Formula  Space group  Method  Remark  Mixing enthalpy with respect to P4/mmm Ni4AgCuSn2 and P4/mmm Ni4AgCuSb2 [meV per atom]
Ni8Ag2Cu2Sn3Sb  I4/mmm  DFT-PBE  doubtful: it includes the strain energy of another functional's geometry  -8.476